DFT results

Within DFT-PBEsol, the orthorhombic PbCsBr3 (0 1 0) surface (space group #62) (d_slab = 6.8 Å) is found to have an electron affinity (EA) of 2.43 eV.
Within DFT-PBE, the zinc blende CuCl (1 1 0) surface (d_slab = 9.6 Å) (remark: doubtful: the cells may differ in a second way, such as a distortion that only some of them made, so their differences needn't come from the stated change) is found to have an electron affinity (EA) of 4.10 eV.
Within rev-vdW-DF2, a free-standing 2D crystal of MoSeTe (space group #164) (thickness of 2 layers) is found to have an electron affinity (EA) of 4.59 eV.
Within DFT (LDA), the wurtzite SiC (11-20) surface (9.2 Å thick hydrogen-passivated film) is found to have an electron affinity (EA) of 2.51 eV.
the anti-CdCl2-type Cs2O (11-20) surface (d_slab = 4.1 Å) was studied in optB88-vdW, where its electron affinity (EA) equals 1.60 eV. As measured, Cs2O (R-3m) has an electron affinity of 0.6 eV (n-type).
the B1 BaTe (1 1 0) surface (d_slab = 17.5 Å) was studied in HSE06@PBE, where its electron affinity (EA) equals 2.40 eV. Measurements on BaTe (cubic, Fm-3m) find an electron affinity of 1.43 eV (298 K).
A sheet of BiSbSe2Te (space group R-3m) (2 layers) was studied in PBE+D3(BJ), where its electron affinity (EA) equals 4.72 eV.
The (11-20) surface of Al3PAs2 (space group P3m1) (10.0 Å film) was studied in DFT-PBE, where its electron affinity (EA) equals 4.55 eV.
the GaBP2 (11-20) surface (space group #156) (d_slab = 7.1 Å) was studied in WC, where its electron affinity (EA) equals 4.20 eV.
the ordered In0.5Ga0.5Sb (1 0 0) surface (space group #31) (d_slab = 4.4 Å) was studied in DFT-HSE06, where its electron affinity (EA) equals 3.51 eV.
A free-standing 2D crystal of ordered W0.5Mo0.5Te2 (space group #12) (1 layer thick) was studied in DFT-PBE, where its electron affinity (EA) equals 3.58 eV.
Within PBEsol+D3(BJ), the wurtzite ZnSe (10-10) surface (space group #186) (d_slab = 14.0 Å) is found to have an electron affinity (EA) of 4.12 eV. In experiments on ZnSe (F-43m), the electron affinity is 4.09 eV (300 K).